- bulk InAs (F-43m) in which 1.56% of the arsenic sites are occupied by bismuth (impurity density 2.8×10²⁰ cm⁻³), ordered neutral dopants, r2SCAN+rVV10 lattice parameters of the pristine host, spin-orbit coupling neglected: DFT-r2SCAN (remark: not checked against measurements) no. of free carriers per dopant (host conduction or valence band) 0.00
- 0.781 at.% N-substituted Ge (Fd-3m, impurity density 3.4×10²⁰ cm⁻³), periodic dopants in charge state q = 0, undoped lattice parameters from r2SCAN, w/o SOC, CB edge taken as Ec(L): LAK on r²SCAN geometries (remark: not checked against measurements; one dopant per cell can't show mixed charge states) no. of free carriers per dopant (host conduction or valence band) 0.00
- 0.781 at.% C-substituted Ge (Fd-3m, impurity density 3.4×10²⁰ cm⁻³), periodic dopants in charge state q = 0, undoped lattice parameters from r2SCAN, w/o SOC, CB edge taken as Ec(L): LAK on r²SCAN geometries (remark: not checked against measurements) no. of free carriers per dopant (host conduction or valence band) 0.00
- 2H-WSe2 (P63/mmc) with a substitutional Re_W density of 6.7×10²⁰ cm⁻³ (4.17% of the W sublattice), bulk layered crystal, periodic array of neutral dopants, at the undoped r2SCAN+rVV10 lattice, site symmetry mm2, no spin-orbit coupling: TASK on r²SCAN+rVV10 geometries (remark: not checked against measurements; another form is close in energy, and other methods may prefer it; one dopant per cell can't show mixed charge states) no. of free carriers per dopant (host conduction or valence band) 0.00
- β-Ga2O3 (C2/m) with B on 8.33% of the Ga sites (3.2×10²¹ cm⁻³), periodic array of neutral dopants, site beside 4 O, at the undoped r2SCAN lattice, no spin-orbit coupling: DFT-r2SCAN (remark: not checked against measurements) no. of free carriers per dopant (host conduction or valence band) 0.00
- SiGe (F-43m) with N on 6.25% of the Ge sites (1.5×10²¹ cm⁻³), ordered alloy, periodic array of neutral dopants, at the undoped r2SCAN lattice, site symmetry 3m, no spin-orbit coupling: LAK on r²SCAN geometries (remark: not checked against measurements; another form is close in energy, and other methods may prefer it; one dopant per cell can't show mixed charge states) no. of free carriers per dopant (host conduction or valence band) 0.00
- F-43m phase of InAs with Al-for-In substitution at 6.25% of the In positions (doping level 1.1×10²¹ cm⁻³), ordered neutral dopants, r2SCAN+rVV10 lattice parameters of the pristine host, spin-orbit coupling neglected: DFT-r2SCAN (remark: not checked against measurements) no. of free carriers per dopant (host conduction or valence band) 0.00
- Ge (Fd-3m) with Si on 1.56% of the Ge sites (6.8×10²⁰ cm⁻³), periodic array of neutral dopants, at the undoped r2SCAN lattice, no spin-orbit coupling, conduction band edge taken at L: TASK on r²SCAN geometries (remark: not checked against measurements) no. of free carriers per dopant (host conduction or valence band) 0.00
- 4H-SiC (P63mc) doped with tin to 1.3×10²¹ cm⁻³ (2.78% of the silicon sites), ordered array of neutral impurities on hexagonal (h) sites, 4 nearest-neighbor C, pure host's r2SCAN lattice, local symmetry 3m, spin-orbit coupling neglected: TASK on r²SCAN geometries (remark: not checked against measurements; another form is close in energy, and other methods may prefer it) no. of free carriers per dopant (host conduction or valence band) 0.00
- β-Ga2O3:Mo (C2/m) with [Mo] = 1.6×10²¹ cm⁻³ (4.17% of the Ga sites), ordered array of neutral impurities, 6 nearest-neighbor O, pure host's r2SCAN lattice, spin-orbit coupling neglected: LAK on r²SCAN geometries (remark: not checked against measurements; one dopant per cell can't show mixed charge states) no. of free carriers per dopant (host conduction or valence band) 0.00
- 4H-SiC (P63mc) doped with tellurium to 1.0×10²¹ cm⁻³ (2.08% of the silicon sites), ordered array of neutral impurities on hexagonal (h) sites, 4 nearest-neighbor C, pure host's r2SCAN lattice, local symmetry 3m, spin-orbit coupling neglected: LAK on r²SCAN geometries (remark: not checked against measurements; another form is close in energy, and other methods may prefer it; one dopant per cell can't show mixed charge states) no. of free carriers per dopant (host conduction or valence band) 0.00
- F-43m phase of SiGe with Pb-for-Ge substitution at 6.25% of the Ge positions (doping level 1.5×10²¹ cm⁻³), ordered alloy, neutral dopants in a periodic supercell, undoped r2SCAN lattice parameters, without SOC: TASK on r²SCAN geometries (remark: not checked against measurements) no. of free carriers per dopant (host conduction or valence band) 0.00
- 3C-SiC (F-43m) containing 1.8×10²¹ cm⁻³ of substitutional Ge_C (3.7% of the C sublattice), periodic charge-neutral doping, pristine r2SCAN lattice constants, SOC not included: DFT-r2SCAN (remark: not checked against measurements) no. of free carriers per dopant (host conduction or valence band) 0.00
- Si-substituted GaN (P63mc, N-site dopant fraction 6.25%, dopant concentration 2.7×10²¹ cm⁻³), periodic charge-neutral doping, pristine r2SCAN lattice constants, SOC not included: HSE06 on r²SCAN geometries (remark: not checked against measurements; one dopant per cell can't show mixed charge states) no. of free carriers per dopant (host conduction or valence band) 0.00
- 4H-SiC (P63mc) doped with indium to 1.3×10²¹ cm⁻³ (2.78% of the carbon sites), ordered array of neutral impurities on hexagonal (h) sites, 4 nearest-neighbor Si, pure host's r2SCAN lattice, local symmetry 3m, spin-orbit coupling neglected: LAK on r²SCAN geometries (remark: not checked against measurements; another form is close in energy, and other methods may prefer it; one dopant per cell can't show mixed charge states) no. of free carriers per dopant (host conduction or valence band) 0.00
- crystalline InGaZnO4 (R3m) containing 7.7×10²⁰ cm⁻³ of substitutional Sc on 6.25% of the In positions, Ga and Zn on separate crystal planes, periodically arranged neutral dopants, cell fixed to the undoped r2SCAN one, spin-orbit interaction omitted: TASK on r²SCAN geometries (remark: not checked against measurements) no. of free carriers per dopant (host conduction or valence band) 0.00
- β-Ga2O3 (C2/m) with W on 1.67% of the Ga sites (6.3×10²⁰ cm⁻³), periodic array of neutral dopants, site beside 6 O, at the undoped r2SCAN lattice, site symmetry m, no spin-orbit coupling: TASK on r²SCAN geometries (remark: not checked against measurements; one dopant per cell can't show mixed charge states) no. of free carriers per dopant (host conduction or valence band) 0.00
- 4H-SiC (P63mc) doped with tellurium to 1.3×10²¹ cm⁻³ (2.78% of the carbon sites), periodic array of neutral dopants, site beside 4 Si (hexagonal), at the undoped r2SCAN lattice, site symmetry m, no spin-orbit coupling: HSE06 on r²SCAN geometries (remark: not checked against measurements; another form is close in energy, and other methods may prefer it; one dopant per cell can't show mixed charge states) no. of free carriers per dopant (host conduction or valence band) 0.00
- bulk GaAs (F-43m) in which 1.56% of the gallium sites are occupied by carbon (impurity density 3.4×10²⁰ cm⁻³), periodic charge-neutral doping, pristine r2SCAN lattice constants, SOC not included: TASK on r²SCAN geometries (remark: not checked against measurements; one dopant per cell can't show mixed charge states) no. of free carriers per dopant (host conduction or valence band) 0.00
- aluminum-doped 3C-SiC (F-43m) with [Al_C] = 4.5×10²⁰ cm⁻³ (0.926% of that sublattice), periodic charge-neutral doping, pristine r2SCAN lattice constants, SOC not included: LAK on r²SCAN geometries (remark: not checked against measurements; one dopant per cell can't show mixed charge states) no. of free carriers per dopant (host conduction or valence band) 0.00
- Sn-doped Si3Ge (P-4m2, 1.56% of Ge sites substituted, 1.9×10²⁰ cm⁻³), ordered alloy, neutral dopants in a periodic supercell, undoped r2SCAN lattice parameters, without SOC: DFT-r2SCAN (remark: not checked against measurements) no. of free carriers per dopant (host conduction or valence band) 0.00
- 3C-SiC (F-43m) with Sn on 1.56% of the C sites (7.6×10²⁰ cm⁻³), periodic array of neutral dopants, at the undoped r2SCAN lattice, no spin-orbit coupling: DFT-r2SCAN (remark: not checked against measurements) no. of free carriers per dopant (host conduction or valence band) 0.00
- Ge-doped 4H-SiC (P6₃mc, 1.56% of Si sites substituted, 7.6×10²⁰ cm⁻³), ordered array of neutral impurities on hexagonal (h) sites, 4 nearest-neighbor C, pure host's r2SCAN lattice, local symmetry 3m, spin-orbit coupling neglected: HSE06 on r²SCAN geometries (remark: not checked against measurements; another form is close in energy, and other methods may prefer it) no. of free carriers per dopant (host conduction or valence band) 0.00, calculated E_LUMO − E_HOMO of the doped cell over the sampled k-points 3.135 eV
- β-Ga2O3:In (C2/m) with [In] = 1.6×10²¹ cm⁻³ (4.17% of the Ga sites), periodic neutral impurity centers of C1h symmetry, 6 O in the first coordination shell, pristine r2SCAN lattice vectors, non-SOC calculation: LAK on r²SCAN geometries (remark: not checked against measurements) no. of free carriers per dopant (host conduction or valence band) 0.00
- 4H-SiC (P63mc) doped with aluminum to 1.0×10²¹ cm⁻³ (2.08% of the carbon sites), ordered array of neutral impurities on hexagonal (h) sites, 4 nearest-neighbor Si, pure host's r2SCAN lattice, local symmetry 3m, spin-orbit coupling neglected: DFT-r2SCAN (remark: not checked against measurements; another form is close in energy, and other methods may prefer it; one dopant per cell can't show mixed charge states) no. of free carriers per dopant (host conduction or valence band) 0.00
- 3C-SiC (F-43m) containing 1.8×10²¹ cm⁻³ of substitutional N_Si (3.7% of the Si sublattice), regular array of uncharged dopant atoms, r2SCAN-optimized cell of the undoped host, site point group 3m, spin-orbit effects omitted: LAK on r²SCAN geometries (remark: not checked against measurements; one dopant per cell can't show mixed charge states) no. of free carriers per dopant (host conduction or valence band) 0.00
- β-Ga2O3:W (C2/m) with [W] = 1.6×10²¹ cm⁻³ (4.17% of the Ga sites), periodic neutral impurity centers of C1h symmetry, 6 O in the first coordination shell, pristine r2SCAN lattice vectors, non-SOC calculation: HSE06 on r²SCAN geometries (remark: not checked against measurements; one dopant per cell can't show mixed charge states) no. of free carriers per dopant (host conduction or valence band) 0.00
- Si (Fd-3m) substitutionally doped with 1.5×10²¹ cm⁻³ N (3.12 at.%), regular array of uncharged dopant atoms, r2SCAN-optimized cell of the undoped host, site point group 3m, spin-orbit effects omitted: HSE06 on r²SCAN geometries (remark: not checked against measurements; another form is close in energy, and other methods may prefer it; one dopant per cell can't show mixed charge states) no. of free carriers per dopant (host conduction or valence band) 0.00